Compound & Symmetry & System & Functional & Remark & Ionization energy (IE) calculated with the DD-RSH-CAM hybrid functional [eV] & Electron affinity χ calculated with DD-RSH-CAM [eV] & experimental value \\
\hline
C2N2 & Pbca & (001) surface, against: Si & DD-RSH-CAM, as a correction to r2SCAN+rVV10 & about 0.5 eV more on a face of like energy & 11.00 & 2.48 & - \\
orthorhombic germanium monotelluride(100) surface & - & - & DD-RSH-CAM, as a correction to r2SCAN+rVV10 & - & 4.27 & 4.00 & GeTe (R3m): electron affinity 4.2 eV (2e+20 carriers per cm³, from Al-Al2O3-GeTe junction, tunnelling) \\
strontium zinc oxide(101) surface & #62 & - & DD-RSH-CAM, as a correction to r2SCAN & - & 5.95 & 0.64 & - \\
Ac3AlSe6 & Cmc21 & (110) surface & DD-RSH-CAM, as a correction to r2SCAN+rVV10 & - & 6.06 & 2.78 & - \\